{"compound": "MgMo2Si2", "space_group": "No. 127", "method": "DFT-r2SCAN", "calculated band-gap energy [eV]": 0.0}